With r²SCAN+rVV10, we obtain for the reaction aniline → NHPh* + H* (by N-H scission) on a-Al2O3 slab with 7.2 surface OH per nm² (1.11 nm² cell) (remark: this method missed its lab check on barriers; one patch of a glass that a learned potential made; other bonds change too; the slab has a lower form) an activation barrier (from the adsorbed state) of 1.32 eV and a transition-state energy (relative to the separated reactants) of -0.13 eV.
Calculations on S on As's site in cubic BAs (space group F-43m) with DD-RSH-CAM (remark: a further charge may be stable; this method missed its lab check) yield a highest stable charge of 1 e and a lowest stable charge of 0.00 e.
With r2SCAN meta-GGA, we obtain for Fe at the Ba position in rhombohedral barium titanate a Bader charge of the Fe atom (defect charge +2) of 1.80 e, a Bader charge of the Fe atom (defect charge +1) of 1.54 e and a Bader charge of the Fe atom (defect charge 0) of 1.37 e.
With transition-state theory on r²SCAN+rVV10, we obtain for the reaction MoCl5 → MoCl4* + Cl* at a full inhibitor layer of methanesulfonic acid (bound by MeSO3H → CH3SO3* + ½ H2; 6.1 per nm²) on bare W(110) surface (1.48 nm² cell, gas at 10 Pa) (remark: not checked against measurements; each molecule is taken to wait as the bound ion; from a constrained structure, not a true saddle; the adsorbed precursor is ionized, so this holds only at about one per cell; the final products' energy is unknown; with estimated vibrations) a log10 of the net rate per site in s⁻¹, ignoring competing reactions (250 °C) of -32.0, a log10 of the net rate per site in s⁻¹, ignoring competing reactions (400 °C) of -22.4 and a log10 of the net rate per site in s⁻¹, ignoring competing reactions (550 °C) of -17.6.
Calculations on gaseous ScMe2 (name: dimethylscandium) with ωB97M-V//ωB97X-D3(BJ) yield a Sc 4s share of the extra electron's orbital in the relaxed anion of 52 %, a Sc 3d share of the extra electron's orbital in the relaxed anion of 24 %, a share of the extra electron's orbital in the relaxed anion that lies outside the free atoms' occupied shells of 18 % and a root-mean-square radius of the extra electron's orbital in the relaxed anion of 2.5 Å.
Calculations on CaAg (space group Cmcm, no. 63) with TASK (remark: not checked against measurements) yield a product ρλ of resistivity and mean free path (constant mean free path, along a) of 17.4 ×10⁻¹⁶ Ω m², a product ρλ of resistivity and mean free path (constant mean free path, along b) of 15.6 ×10⁻¹⁶ Ω m², a product ρλ of resistivity and mean free path (constant mean free path, along c) of 10.3 ×10⁻¹⁶ Ω m² and a product ρλ of resistivity and mean free path (constant mean free path, averaged over directions) of 13.7 ×10⁻¹⁶ Ω m².
With HSE06 hybrid DFT, we obtain for F interstitial in amorphous InGaZnO4 (cooling rate 3 K/ps) (at a site where it rests at charge -1 as a fluoride ion, with F bonded to Zn at 1.96 Å, Zn at 2.02 Å, Ga at 2.28 Å, Fermi level at the conduction band minimum, against ½F2) (remark: a learned potential made the glass; not checked against measurements; one site in one model; includes a lasting rearrangement of the glass) a formation energy (charge -1) of -2.62 eV.
With rev-vdW-DF2, we obtain for CH2* dissociation to CH* + H* at the (211) surface of iridium (remark: not checked against measurements) a reaction energy (each species adsorbed separately) of -0.40 eV.
With LAK on r²SCAN geometries, we obtain for an O atom (neighbours Ga at 1.83 Å (which has 4 O), Ga at 1.92 Å (3 O), Ga at 2.04 Å (5 O), Ga at 2.29 Å (6 O); 2.67 Å from the defect) at an O vacancy (charge +1; the missing O was bonded to 3 Ga; nearest metals Ga at 1.9 Å, Ga at 2.4 Å, Ga at 3.0 Å, Ga at 3.2 Å and Ga at 3.7 Å) in amorphous Ga2O3 (a-Ga2O3) (remark: not checked against measurements; a learned potential made the glass; this form is never the stable one in HSE06) an isotropic ¹⁷O hyperfine coupling of -74.3 MHz, a principal ¹⁷O hyperfine value (smallest in size) of -61.4 MHz, a principal ¹⁷O hyperfine value (middle in size) of -61.8 MHz and a principal ¹⁷O hyperfine value (largest in size) of -99.9 MHz.
With r²SCAN+rVV10, we obtain for a zero-bias junction of FE HfO2(001) (Pca2_1) with N-terminated WN(0001) on both sides (8 cation planes thick, NiAs-type WN strained to fit the film, abrupt single-domain model, polarization counted from cubic fluorite, planes counted from the interface that the polarization points away from) (remark: not checked against measurements; the electrode is strained by up to 6.7%; an electrode reconstructed) a density of states at the Fermi level in cation plane 7 of 0.00045 per eV per cation and a density of states at the Fermi level in cation plane 8 of 0.0098 per eV per cation.
With r2SCAN meta-GGA, we obtain for the Ru_Cu–Cl_Cu defect pair in copper (Cu) (space group Fm-3m, no. 225) (108-site supercell, 3.86 Å apart, on lattice sites 3.57 Å apart, sharing 4 host neighbours) (remark: this method missed its lab check on indium's pairs in Cu and Ag; the interaction reaches far, so further shells and periodic images may matter; may not be converged with the k-mesh) a binding energy (positive if they attract) of -0.028 eV.
Calculations on hcp zinc (space group P63/mmc, no. 194) (averaged over orientations, single crystal with fully diffuse surfaces) with PBEsol + a Boltzmann size-effect model (remark: not checked against measurements) yield a square-wire resistivity at 295 K (5 nm wide) of 24.1 μΩ cm, a square-wire resistivity at 295 K (10 nm wide) of 14.7 μΩ cm, a square-wire resistivity at 295 K (20 nm wide) of 9.97 μΩ cm and a square-wire resistivity at 295 K (50 nm wide) of 7.12 μΩ cm.
Calculations on a Zn atom (neighbours O at 1.86, 1.91 and 1.93 Å; nearest metal Ga at 3.03 Å; 2.18 Å from the defect) at an O vacancy (charge +1; the missing O was bonded to 1 In, 2 Ga and 1 Zn; nearest metals Ga at 1.7 Å, Zn at 2.2 Å, In at 2.6 Å, Ga at 2.8 Å and Ga at 3.1 Å) in amorphous multicomponent oxide with In, Ga and Zn cations in a mole ratio of 1:3:6 with r2SCAN meta-GGA (remark: not checked against measurements; a learned potential made the glass; the isotropic part lacks core polarization; this form is never the stable one in HSE06) yield an isotropic ⁶⁷Zn hyperfine coupling of 23.4 MHz, a principal ⁶⁷Zn hyperfine value (smallest in size) of 20.0 MHz, a principal ⁶⁷Zn hyperfine value (middle in size) of 21.4 MHz and a principal ⁶⁷Zn hyperfine value (largest in size) of 28.8 MHz.
With harmonic transition-state theory on optB88-vdW//rev-vdW-DF2, we obtain for splitting of chemisorbed Al(CH3)I into adsorbed Al(CH3) and an iodine adatom on Al-terminated Al3Ti(110) (remark: the same calculation in rev-vdW-DF2 missed its lab check on barriers) a log10 of the forward rate constant in s⁻¹ (200 °C) of 11.8, a log10 of the forward rate constant in s⁻¹ (300 °C) of 11.9, a log10 of the forward rate constant in s⁻¹ (400 °C) of 12.0 and a log10 of the backward rate constant in s⁻¹ (300 °C, per site at unit coverages) of 12.3.
Calculations on amorphous gallium zinc oxide (5:1 Ga:Zn) with one O replaced by F (at an O site originally bonded to Ga at 1.79 Å, Ga at 1.88 Å, Ga at 1.91 Å) with r2SCAN meta-GGA (remark: a learned potential made the glass; not checked against measurements; one site in one model) yield a reaction energy of filling the O vacancy (negative if favourable) (from ½F2, charge 0 when empty and +1 when filled, Fermi level at the conduction band minimum) of -2.59 eV.
Calculations on a freestanding 1.21-nm-thick (110)-oriented thin film of nickel monoaluminide (NiAl) (space group Pm-3m, no. 221) (6 atomic layers, with 8.6 Cl atoms/nm² adsorbed in an ordered layer on the top face, 300 K, current along [1-10]) with PBEsol on rescaled r²SCAN geometries (remark: not checked against measurements; the adsorbed atoms are so close that they probably repel and overlap) yield a ballistic conductance per width (Fermi level shifted by -0.2 eV) of 9.88 G₀/nm, a ballistic conductance per width (Fermi level shifted by -0.1 eV) of 9.66 G₀/nm, a ballistic conductance per width (Fermi level shifted by +0.1 eV) of 11.5 G₀/nm and a ballistic conductance per width (Fermi level shifted by +0.2 eV) of 11.2 G₀/nm.
Calculations on the reaction of OH⁻ with the cyclic Si(OH)2O(SiH2O)2 cluster in water (strained SiO2 model, breaking the Si–O bond of Si(OH)2-O) (3 further explicit waters, etchant at 1 mol/L, associative path) with ωB97M-V/SMD//B3LYP-D4 (remark: this method missed its lab check) yield a Gibbs energy of the reactant complex relative to the separated reactants (25 °C) of -16.9 kJ/mol, a Gibbs energy of the first transition state relative to the separated reactants (Si-O forms and 2 H transfers, 25 °C) of 40.5 kJ/mol, a Gibbs energy of the intermediate relative to the separated reactants (adduct, 25 °C) of -0.5 kJ/mol, a Gibbs energy of the second transition state relative to the separated reactants (Si-O breaks, 25 °C) of 12.7 kJ/mol and a Gibbs energy of the product complex relative to the separated reactants (25 °C) of -29.4 kJ/mol.
Calculations on Au at the Ga position in wurtzite gallium nitride (net spin 1 μB at charge -1 and 0 μB at charge -2) with r2SCAN meta-GGA yield a mass-weighted displacement ΔQ between the charge states (-1/-2) of 1.53 amu^½ Å and a largest displacement of an atom between the charge states (-1/-2) of 0.08 Å.
Calculations on the second intermediate in the aqueous cleavage of the Si-O bond of Si(OSiH3)F2-OSiH3 (a cluster model of SiO2) by water (helped by H3PO4) (3 further explicit waters, etchant at 1 mol/L, associative path; at this point: adduct) with B3LYP-D4/C-PCM yield a Si-O distance (bond to the leaving group) of 1.668 Å.
Calculations on La_Hf–V_O complex at the 180° (110) domain wall in orthorhombic Pca2_1 Hf0.5Zr0.5O2 (with the tetragonal pattern reversed and the polar layers in register, cations ordered in planes that alternate along c, charge +1, defect at (0, 0, 0) and (0.25, -0.25, 0.25) of the non-polar parent's cell, 3-fold O site, one defect per 74 Å² of wall) with HSE06 on r²SCAN+rVV10 geometries (remark: not checked against measurements; the defect changes its form as the wall passes; a layer can be half reversed, so the wall's places are only nominal; uncorrected for its images' field, which can attract the wall) yield a binding energy to the wall (positive if they attract) of 1.240 eV.
Calculations on the gas-phase ligand exchange Nb(CH3)3Cl2 + Si2H6 → NbH(CH3)3Cl + SiH3SiH2Cl with PW6B95-D3(BJ)//ωB97X-D3(BJ) (remark: not checked against measurements) yield a reaction enthalpy at 298 K of 83.1 kJ/mol.
With RPBE//r²SCAN+rVV10, we obtain for the reaction H* + H* → H2(g) (recombinative desorption; both atoms leave one Ge atom) with both atoms from the first of two neighbouring top atoms that aren't dimerised (GeH-H and GeH-H) on H-covered Ge(001)-2×1, strained by −3.0% in its plane (2.41 nm² cell) (remark: r2SCAN+rVV10 missed its lab check on barriers) an activation barrier of 1.54 eV and a reverse barrier (from the adsorbed products) of 0.73 eV.
Calculations on an Al atom (bonded to H and 2 C, and to O of the surface) of intact adsorbed AlHMe2 on hydroxylated α-cristobalite SiO2(101) (single silanols, 4.9 OH/nm²) (coverage 0.61 per nm²) with HSE06 ΔSCF on r²SCAN+rVV10 geometries (remark: not checked against measurements) yield a core-level Al 2p3/2 binding-energy shift (relative to Al bonded to H and 2 C in gaseous AlHMe2) of -1.13 eV.
With r²SCAN+rVV10, we obtain for RP-phase Sr3Hf2O7 (stress-free, space group Cmc21) (remark: not checked against measurements) a share of O in the valence band edge of 0.95, a share of Hf in the conduction band edge of 0.82, a share of Sr in the conduction band edge of 0.13 and a share of O in the conduction band edge of 0.05.
Calculations on an O atom (bonded to 1 In and 2 Zn; 3.66 Å from the defect) at an O vacancy (charge +2; the missing O was bonded to 3 In; nearest metals In at 2.3 Å, In at 2.4 Å, In at 2.7 Å, Ga at 3.0 Å and Zn at 3.1 Å) in amorphous multicomponent oxide with In, Ga and Zn cations in a mole ratio of 4:2:3 with r2SCAN meta-GGA (remark: such values missed their lab check; a learned potential made the glass; includes a lasting rearrangement of the glass) yield a quadrupole coupling C_Q of ¹⁷O of 3.64 MHz and a field-gradient asymmetry η of 0.60.
With PBE0-D3(BJ)/SMD//B3LYP-D4, we obtain for the oxidation of the Ga–P bond in the GaP cluster model Ga(OH)2(H2O)-PH2 by Cl2 in aqueous solution (3 further explicit waters, etchant at 1 mol/L, multistep oxidation) (remark: this method missed its lab check; the change with temperature is unreliable; rough, as its top isn't a saddle; the metal has fewer neighbors than in many solids, so may react far more easily than its film; the metal may hold too few waters; ωB97M-V's barriers on metals are below measured ones) a log10 of the Eyring rate per bond in s⁻¹ (80 °C, 1 mol/L of etchant) of 10.9.
Calculations on the gas-phase reaction SiH3N(CH3)2 → SiHN(CH3)2 + H2 with r²SCAN-D4//PBE0-D3(BJ) (remark: the same calculation in ωB97M-V missed its lab check on main-group barriers) yield an activation enthalpy at 298 K (one step) of 237.1 kJ/mol.
Calculations on an O atom (bonded to 2 In and 1 Ga; 3.77 Å from the defect) at an O vacancy (charge +2; the missing O was bonded to 2 In, 1 Ga and 1 Zn; nearest metals Ga at 1.7 Å, Zn at 2.1 Å, In at 2.4 Å, In at 2.5 Å and In at 3.5 Å) in amorphous multicomponent oxide with In, Ga and Zn cations in a mole ratio of 2:3:1 with HSE06 on r²SCAN geometries (remark: such values missed their lab check; a learned potential made the glass; includes a lasting rearrangement of the glass) yield a quadrupole coupling C_Q of ¹⁷O of 5.42 MHz.
Calculations on the formation of SiI3* and Me-amd* from SiI3N(C(CH3)(NCH3))(CH3)* on the Ni-terminated (100) facet of δ-Ni2Si (indexed with b < a < c) (Me-amd: N,N'-dimethylacetamidinate) with harmonic transition-state theory on RPBE//rev-vdW-DF2 (remark: the path may rise further; only an estimate, as no saddle converged; further bonds break past the saddle) yield a log10 of the backward rate constant in s⁻¹ (300 °C, per site at unit coverages) of -3.6 and a log10 of the reaction probability per collision from the gas (300 °C) of -8.0.
With r2SCAN meta-GGA, we obtain for antipolar orthorhombic (Pbca) HfO2 with Dy on 6.25% of the cation sites and compensating vacancies on 1.56% of the O sites (stress-free, one quasi-random Hf30Dy2O63 cell) (remark: not checked against measurements) a shortest edge of the pseudocubic cell of 5.040 Å, a middle edge of the pseudocubic cell of 5.086 Å and a longest edge of the pseudocubic cell of 5.246 Å.
With PBE0-D3(BJ), we obtain for gaseous SrI2 a Sr-I distance (centre to ligand) of 2.983 Å, an intrinsic atomic orbital charge on the central Sr of 1.76 e and a Bader charge on the central Sr of 1.60 e.
Calculations on a C atom (in C4H10AlO; bonded to 3 H and Al) of reacted AlMe2(OiPr) (split into C4H10AlFO (with F from the slab, on F) and CH3 (on Si)) on β-Si3N4(0001) with 6.0 F and 6.0 NH per nm² (coverage 0.67 per nm²) with HSE06 ΔSCF on r²SCAN+rVV10 geometries (remark: its lab check passed, but had no case like this; other products may be lower) yield a core-level C 1s binding energy (from the vacuum level of the adsorbate-free surface, calibrated to one measured line) of 288.89 eV.